Calculations on Ru-on-Ru(0001) thermal ALD with (η⁴-TMM)Ru(CO)3 dosed first, O2 second and CH3OH third (doses: 10 Pa for 2 s then 100 Pa for 10 s then 100 Pa for 10 s, with 5 s purges, tmm: trimethylenemethane) with a mean-field microkinetic model on optB88-vdW//rev-vdW-DF2 (worse than guessing on published processes) (remark: this model missed its lab check; the model has no sink for the precursor's carbon, so any that stays limits growth) yield a low-temperature edge of the ALD window for temperatures scanned from 50 to 400 °C of 100 °C. Calculations on the gas-phase reaction H2O + Si(OCH3)(OSiH3)3 → CH3OH + Si(OH)(OSiH3)3 (second reactant: a molecular model of a methoxy group; surface modeled: silica) with PW6B95-D3(BJ)//ωB97X-D3(BJ) (remark: not checked against measurements) yield a ΔH of reaction at 298 K of 4.7 kJ/mol.